Calculated properties

Within r²SCAN, In$_2$Te [Cmcm, No. 63] ((100) in-plane biaxial strain of +2%) is found to have a near-Fermi-level density of states (DOS, window half-width ≈ 0.2 eV) of 0.343 states/eV per atom, an E$_{strain}$ of 4.044 meV/atom and a ⟨σ$_∥$⟩ (tension positive) of 1.014 GPa.
Pb$_3$Si [Pmma, No. 51] was studied in BLYP, where its near-Fermi-level density of states (DOS, window half-width ≈ 0.2 eV) equals 0.349 states/eV per atom, its Voigt–Reuss–Hill shear modulus equals 10.98 GPa, its E$_{VRH}$ equals 28.72 GPa, its Voigt-Reuss-Hill Poisson ratio ν$_{VRH}$ equals 0.308, its aggregate compressional wave velocity V$_P$ equals 2.443 km/s and its aggregate shear-wave velocity V$_S$ equals 1.286 km/s.
Within r²SCAN+SOC, Mg$_2$ScPd$_3$ [P4/mmm, No. 123] is found to have a near-Fermi-level density of states (DOS, window half-width ≈ 0.2 eV) of 0.433 states/eV per atom.
rhodium aluminide [P4/mmm, No. 123] (fixed AgAl cell) was studied in LDA, where its near-Fermi-level density of states (DOS, window half-width ≈ 0.2 eV) equals 0.564 states/eV per atom, its average Fermi velocity equals 5.797 10⁵ m/s, its unscreened plasma energy averaged over polarisation directions equals 6.534 eV, its in-plane Drude plasma frequency equals 5.683 eV, its ω$_p$ ∥ c equals 7.969 eV and its ρ × λ (directional average) equals 8.600 10⁻¹⁶ Ω m².
HfWSe$_4$ [C2/m, No. 12] was studied in r²SCAN, where its near-Fermi-level density of states (DOS, window half-width ≈ 0.2 eV) equals 0.524 states/eV per atom.
ScZnGaSi [Pmmm, No. 47] was studied in WC+SOC, where its near-Fermi-level density of states (DOS, window half-width ≈ 0.2 eV) equals 0.394 states/eV per atom and its average Fermi velocity equals 6.527 10⁵ m/s.
TaW$_2$ [Cmme, No. 67] was studied in PBEsol, where its near-Fermi-level density of states (DOS, window half-width ≈ 0.2 eV) equals 0.502 states/eV per atom, its unscreened plasma energy averaged over polarisation directions equals 6.417 eV and its ρ × λ (directional average) equals 9.798 10⁻¹⁶ Ω m².
Ir$_2$CuSn [Fm$\bar{3}$m, No. 225] was studied in MS0, where its near-Fermi-level density of states (DOS, window half-width ≈ 0.2 eV) equals 0.334 states/eV per atom and its average Fermi velocity equals 6.929 10⁵ m/s.
Within optB88-vdW, TiZr$_2$Al [I4/mmm, No. 139] (fixed ScZr$_2$Al cell) is found to have a near-Fermi-level density of states (DOS, window half-width ≈ 0.2 eV) of 1.077 states/eV per atom and an average Fermi velocity of 2.738 10⁵ m/s.
Within LDA (VWN), Au$_2$NiIn [I$\bar{4}$m2, No. 119] (fixed Au$_2$AgIn cell) is found to have a near-Fermi-level density of states (DOS, window half-width ≈ 0.2 eV) of 0.510 states/eV per atom, an average Fermi velocity of 6.289 10⁵ m/s and a maximum site-projected spin moment of 0.000 μB.
BaBe$_2$Sb$_2$ [I4/mmm, No. 139] was studied in EV93, where its near-Fermi-level density of states (DOS, window half-width ≈ 0.2 eV) equals 0.071 states/eV per atom.
Within r²SCAN, Y$_2$Rh$_3$Ge [R$\bar{3}$m, No. 166] is found to have a near-Fermi-level density of states (DOS, window half-width ≈ 0.2 eV) of 0.518 states/eV per atom, an unscreened plasma energy averaged over polarisation directions of 4.346 eV, an in-plane Drude plasma frequency of 3.450 eV, an ω$_p$ ∥ c of 5.732 eV, a ρ × λ (directional average) of 13.61 10⁻¹⁶ Ω m² and an in-plane ρ$_0$ × λ (⊥ c) of 20.17 10⁻¹⁶ Ω m².